Q: What does SCAN give for PdTe$_5$ (space group P2/m) (remark: doubtful: it includes the strain energy of another functional's geometry)?
A: The heat of formation is -0.17 eV/atom.

Task: estimate the r2SCAN result for K$_2$BaSrSb$_2$ (space group P-4m2).
Answer: mean atomic volume 44.7 Å3/atom

Task: estimate the PBEsol result for CsNaHgSe$_2$ (space group I-4m2).
Answer: mean atomic volume 29.6 Å3/atom

Q: What does r2SCAN give for YScGe2O7 (space group C2) (remark: without LO-TO splitting)?
A: The highest phonon wavenumber at q = 0 (without LO–TO splitting) is 914 1/cm.

Task: estimate the HSE06 result for Li$_2$MgGeSe$_3$S (space group P1).
Answer: calculated band gap E$_g$ 3.29 eV

Task: estimate the rVV10 result for V$_3$S$_2$ (space group I4/mmm) (pressure: 6 GPa).
Answer: lowest optical phonon frequency at Γ (imaginary shown as negative) 96.54 1/cm

Task: estimate the r²SCAN+D4 result for Ra$_3$SrO$_4$ (space group Cmmm).
Answer: mean atomic volume 21.7 Å3/atom

Q: What does BLYP give for La$_2$PtPdP$_2$ (space group P-6m2) (+2% isotropic strain within the (0001) plane)?
A: The mean density of states in a window of roughly ±0.2 eV centred on E$_F$ is 0.223 states/eV per atom, the strain energy E$_s$ is 10.18 meV atom⁻¹ and the half-trace of the in-plane stress tensor (compression negative) is 3.686 GPa.

Task: estimate the PBEsol result for RaSrSTe (space group R3m).
Answer: incompressibility 39 GPa

Task: estimate the r²SCAN+rVV10 result for TlGaSSe (space group C2/m) (uniaxial strain ∥ [100]: +1.5%).
Answer: lowest optical phonon frequency at Γ (imaginary shown as negative) 34.55 1/cm

Task: estimate the HSE12 result for RbOsF6 (space group R-3m) (on the lattice of CsOsF6).
Answer: calculated band gap E$_g$ 4.42 eV

Task: estimate the r2SCAN result for RuRhInSn (space group F-43m) (remark: without LO-TO splitting).
Answer: highest phonon wavenumber at q = 0 (without LO–TO splitting) 176 1/cm

Q: What does PET-MAD-S 1.6 (machine-learned potential) give for Sr$_3$As$_2$O$_8$ (space group R-3m)?
A: The mean atomic volume is 13.9 Å3/atom.

Q: What does CHGNet 0.3.0 (machine-learned potential) give for Sn$_5$GeSi$_3$C$_3$ (space group Cm) (+2% biaxial strain parallel to (010), zero out-of-plane strain) (remark: without LO-TO splitting)?
A: The highest phonon wavenumber at q = 0 (without LO–TO splitting) is 523 1/cm.

Q: What does N12 give for CaRh$_3$GaGe (space group P-6m2)?
A: The heat of formation is -0.70 eV/atom.

Task: estimate the LMBJ result for ScGeTe$_3$ (space group P-31m).
Answer: calculated smallest direct gap 0.991 eV

Q: What does SG4 give for Y$_2$S (space group P4/nmm)?
A: The heat of formation is -1.38 eV/atom.

Task: estimate the r2SCAN result for Re2FeSn3 (space group Cmmm) (remark: doubtful).
Answer: mean atomic volume 19.8 Å3/atom

Q: What does SCAN+rVV10 give for SrBi2ZrO6 (space group R-3)?
A: The mean atomic volume is 16.1 Å3/atom.

Task: estimate the HSE06 result for TiNbGe (space group I4/mmm) (cell parameters taken from TiVGe).
Answer: mean density of states in a window of roughly ±0.2 eV centred on E$_F$ 0.381 states/eV per atom

Task: estimate the TM result for Nb8Ta3W (space group C2/m).
Answer: mean density of states in a window of roughly ±0.4 eV centred on E$_F$ 1.290 states/eV per atom and mixing enthalpy with respect to I4/mmm Nb$_2$W and I4/mmm Nb$_2$Ta 4.537 meV atom⁻¹

Task: estimate the optB86b-vdW result for AuMg$_3$Zn$_2$ (space group Amm2).
Answer: mean density of states in a window of roughly ±0.4 eV centred on E$_F$ 0.255 states/eV per atom

Task: estimate the PBEsol result for Ba$_2$SrSb$_2$AsP$_3$ (space group Cm).
Answer: heat of formation -0.67 eV/atom

Q: What does r²SCAN+rVV10 give for Hg$_2$Be$_4$S$_3$Se$_3$ (space group P3m1) (remark: doubtful: it includes the strain energy of another functional's geometry)?
A: The heat of formation is -0.71 eV/atom.

Q: What does HSEsol give for W$_2$Cr$_3$Si (space group Amm2)?
A: The mean density of states in a window of roughly ±0.2 eV centred on E$_F$ is 0.255 states/eV per atom.

Q: What does r2SCAN give for MgAgZn (space group Imma)?
A: The intrinsic resistivity at 300 K is 8.5 uOhm cm.

Q: What does LAK give for VRe (space group Pm-3m)?
A: The calculated band gap E$_g$ is 0.00 eV.

Q: What does r2SCAN give for BeCd$_2$S$_2$Se (space group Imm2)?
A: The m$_e$* is 0.19 m₀.

Task: estimate the PBEsol result for Na$_2$AgAuSe$_2$ (space group P-6m2).
Answer: heat of formation -0.54 eV/atom

Q: What does PBEsol give for Ta$_4$WRu$_3$ (space group I4/mmm)?
A: The intrinsic resistivity at 300 K is 66.7 uOhm cm.

Q: What does HSEsol give for orthorhombic nickel monogermanide (space group Pnma) (uniaxial strain ∥ [001]: +1%)?
A: The calculated band gap E$_g$ is 0.00 eV.

Task: estimate the PBEsol result for CGSe (space group P-4m2) (remark: without LO-TO splitting).
Answer: highest phonon wavenumber at q = 0 (without LO–TO splitting) 257 1/cm
In the lab, CuGaSe2 (chalcopyrite, I-42d) shows a highest zone-centre phonon of 273 cm⁻¹ (single crystal, E mode, Raman).